| compound | symmetry | method | calculated band gap [eV] |
|---|---|---|---|
| HfNbW2Si4 | Pmm2 | AM05 | 0.00 |
| monoclinic In₂Al₂As₃Sb | Pm | HSE06@PBE | 1.01 |